{"formula": "wurtzite GaN with 8.33% B on the cation sublattice", "case": "(0001) film at +3% biaxial strain, one quasi-random Ga44B4N48 cell, lowest unconstrained path found for polarization reversal in 48 formula units", "xc": "DFT (PBEsol)", "remark": "not checked against measurements", "barrier height for polarization switching [meV per formula unit]": 93.2}
{"formula": "wurtzite GaN with 16.7% Gd on the cation sublattice", "case": "(0001) film at +3% biaxial strain, one quasi-random Ga40Gd8N48 cell, lowest unconstrained path found for polarization reversal in 48 formula units", "xc": "DFT (PBEsol)", "remark": "not checked against measurements", "barrier height for polarization switching [meV per formula unit]": 71.3}
{"formula": "polar orthorhombic (Pca21) HfO2 with 25% Zr on the cation sites, the dopants filling adjacent cation planes in turn, normal to the b axis", "case": "stress-free, Hf24Zr8O64 cell, lowest unconstrained path found for polarization reversal in 32 formula units", "xc": "r2SCAN+rVV10", "remark": "not checked against measurements", "barrier height for polarization switching [meV per formula unit]": 62.0}
{"formula": "polar orthorhombic (Pca21) HfO2 with Ba on 3.12% of the cation sites and compensating vacancies on 1.56% of the O sites", "case": "(111) film at +3% biaxial strain, one quasi-random Hf31BaO63 cell, uniform polarization reversal with oxygen crossing the cation planes, through Pbcm", "xc": "HSE06 on r2SCAN+rVV10 geometries", "remark": "not checked against measurements", "barrier height for polarization switching [meV per formula unit]": 201.8}
{"formula": "wurtzite GaN with 33.3% Y on the cation sublattice", "case": "(0001) film at -2% biaxial strain, one quasi-random Ga32Y16N48 cell, uniform polarization reversal through the layered hexagonal structure", "xc": "DFT (PBEsol)", "remark": "not checked against measurements", "barrier height for polarization switching [meV per formula unit]": 382.1, "energy of the switched state referenced to the as-built state, dopants staying on the same sites [meV per formula unit]": 1.5}
{"formula": "polar orthorhombic (Pca21) Hf0.5Zr0.5O2 with Gd on 6.25% of the cation sites and compensating vacancies on 1.56% of the O sites", "case": "(001) film at -1% biaxial strain, one quasi-random Hf15Zr15Gd2O63 cell, lowest unconstrained path found for polarization reversal in 32 formula units", "xc": "r2SCAN+rVV10", "remark": "not checked against measurements", "barrier height for polarization switching [meV per formula unit]": 31.8}
{"formula": "Pb-substituted polar orthorhombic HfO2 with Pb on 6.25% of cation sites and 3.12% of the O sites vacant to compensate it", "case": "stress-free, one quasi-random Hf30Pb2O62 cell, uniform polarization reversal with the polar and spacer layers swapping roles", "xc": "DFT (PBEsol)", "remark": "not checked against measurements", "barrier height for polarization switching [meV per formula unit]": 77.0, "energy of the switched state referenced to the as-built state, dopants staying on the same sites [meV per formula unit]": 55.1, "spontaneous polarisation along c, taken as half the switched charge [μC cm⁻²]": 47.6}
{"formula": "Ge-doped polar orthorhombic (Pca2_1) Hf0.5Zr0.5O2 with Ge on 6.25% of the cation sites and uncompensated vacancies on 1.56% of the O sites", "case": "stress-free, one quasi-random Hf15Zr15Ge2O63 cell, uniform polarization reversal with oxygen crossing the cation planes, through Pbcm", "xc": "r2SCAN meta-GGA", "remark": "not checked against measurements", "barrier height for polarization switching [meV per formula unit]": 158.4, "energy of the switched state referenced to the as-built state, dopants staying on the same sites [meV per formula unit]": 6.0, "spontaneous polarisation along c, taken as half the switched charge [μC cm⁻²]": 74.1}
{"formula": "Gd-substituted polar orthorhombic ZrO2 with Gd on 6.25% of cation sites and 1.56% of the O sites vacant to compensate it", "case": "(111) film at +2% biaxial strain, one quasi-random Zr30Gd2O63 cell, lowest unconstrained path found for polarization reversal in 32 formula units", "xc": "DFT (PBEsol)", "remark": "not checked against measurements", "barrier height for polarization switching [meV per formula unit]": 3.2}
{"formula": "polar orthorhombic (Pca21) HfO2 with Mg on 3.12% of the cation sites and compensating vacancies on 1.56% of the O sites", "case": "(001) film at 0% biaxial strain, one quasi-random Hf31MgO63 cell, uniform polarization reversal with the polar and spacer layers swapping roles", "xc": "r2SCAN meta-GGA", "remark": "not checked against measurements", "barrier height for polarization switching [meV per formula unit]": 48.1, "energy of the switched state referenced to the as-built state, dopants staying on the same sites [meV per formula unit]": 17.2, "spontaneous polarisation along c, taken as half the switched charge [μC cm⁻²]": 49.2}
{"formula": "polar orthorhombic (Pca21) ZrO2 with Y on 6.25% of the cation sites and compensating vacancies on 1.56% of the O sites", "case": "(001) film at +2% biaxial strain, one quasi-random Zr30Y2O63 cell, uniform polarization reversal with the polar and spacer layers swapping roles", "xc": "HSE06 on r2SCAN+rVV10 geometries", "remark": "not checked against measurements; the path passes a structure below both polar states; the band's highest image may be no saddle; may be too low, as this method's own top may lie elsewhere", "barrier height for polarization switching [meV per formula unit]": 4.2}
{"formula": "wurtzite Al0.83Sc0.17N with 16.7% Ga on the cation sublattice", "case": "stress-free, one quasi-random Al32Sc8Ga8N48 cell, lowest unconstrained path found for polarization reversal in 48 formula units", "xc": "DFT (PBEsol)", "remark": "not checked against measurements", "barrier height for polarization switching [meV per formula unit]": 76.4}
{"formula": "polar orthorhombic (Pca21) HfO2 with Sm on 12.5% of the cation sites and compensating vacancies on 3.12% of the O sites", "case": "stress-free, one quasi-random Hf28Sm4O62 cell, uniform polarization reversal with the polar and spacer layers swapping roles", "xc": "DFT-LDA", "remark": "not checked against measurements; includes an atom's hop to another site", "barrier height for polarization switching [meV per formula unit]": 50.7, "energy of the switched state referenced to the as-built state, dopants staying on the same sites [meV per formula unit]": 42.0, "spontaneous polarisation along c, taken as half the switched charge [μC cm⁻²]": 44.3}
{"formula": "polar orthorhombic (Pca21) Hf0.25Zr0.75O2 with Ce on 6.25% of the cation sites", "case": "stress-free, one quasi-random Zr23Hf7Ce2O64 cell, lowest unconstrained path found for polarization reversal in 32 formula units", "xc": "DFT-LDA", "remark": "not checked against measurements; its saddle is one of uniform reversal", "barrier height for polarization switching [meV per formula unit]": 31.9}
{"formula": "wurtzite Al0.67Sc0.33N with 8.33% La on the cation sublattice", "case": "(0001) film at -3% biaxial strain, one quasi-random Al28Sc16La4N48 cell, uniform polarization reversal through the layered hexagonal structure", "xc": "HSE06 on r2SCAN+rVV10 geometries", "remark": "not checked against measurements", "barrier height for polarization switching [meV per formula unit]": 453.0}
{"formula": "wurtzite Al0.83Sc0.17N with La on 4.17% of the cation sites", "case": "stress-free, one quasi-random Al38Sc8La2N48 cell, lowest unconstrained path found for polarization reversal in 48 formula units", "xc": "r2SCAN+rVV10", "remark": "not checked against measurements", "barrier height for polarization switching [meV per formula unit]": 68.5}